First-principles data

r2SCAN gives a Zn atom (with a share of the trapped electrons; neighbours O at 1.94 and 2.13 Å; H at 1.86 Å; nearest metal Ga at 2.46 Å; 1.75 Å from the defect) at an O vacancy holding one H (charge -1; as H on metal; the missing O was bonded to 1 In, 2 Ga and 1 Zn; nearest metals Zn at 1.8 Å, Ga at 2.2 Å, Ga at 2.4 Å, In at 2.5 Å and Ga at 2.9 Å) in amorphous InGaZnO4 (remark: a learned potential made the glass; it may ionize in a larger cell; metals trap two of the electrons, and in HSE06 such forms are almost never as stable as charge +1; includes a lasting rearrangement of the glass) a gain of s electrons in the atom's sphere (relative to the same atom without the defect) of 0.09. r²SCAN+rVV10 predicts that the reaction Ru(tmm)(CO)3 → Ru(tmm)(CO)2* + CO (Ru(tmm)(CO)3 = tricarbonyl(trimethylenemethane)ruthenium) at a full inhibitor layer of methanesulfonic acid (bound by MeSO3H + OH* → CH3SO3* + H2O; 3.4 per nm²) on a-SiO2 (4.1 OH/nm²) (1.45 nm² surface unit cell) (remark: not checked against measurements; one patch of a glass that a learned potential made; the slab has a lower form) has a reaction energy (from the separated reactants to the adsorbed products) of 1.45 eV and a reaction energy (from the separated reactants to the separated products) of 1.72 eV.